- ScPtCoIn [F4̄3m]: LDA net magnetic moment μ 0.23 Bohr magnetons per atom
- InVO₂ [R3̄m]: HSE06 ΔHf -2.00 eV/atom
- LaYTl₂S₄ [P2/m], biaxially strained by +2.4% in the (001) plane: MS1 strain energy Es 8.167 meV atom⁻¹, mean in-plane normal stress in the tension-positive convention 1.996 GPa
- KLiS [P4/nmm]: PET-OMAD-S (machine-learned potential) volume per atom 21.0 Å³ per atom
- Ba₆CoNi₂Ge₃ [Cm]: PBEsol+DMFT largest long-lived d-shell local moment in the paramagnetic state 0.552 Bohr magnetons, highest instantaneous on-site magnetic moment of the d electrons 1.422 Bohr magnetons, mass enhancement m*/m 1.297
- CuGe₂As₃ [Cc]: HSE06 volume per atom 22.1 Å³ per atom
- Mg₂Cd₂STe₃ [Cm], biaxially strained by -3.6% in the (001) plane: r²SCAN static dielectric constant 8.6
- LaZnPO [R-3m], -4.5% uniaxial strain along [11-20]: HSE03 theoretical band gap 1.54 eV; vs measured: unstrained LaZnPO (P4/nmm): band gap 1.5 eV (approximate)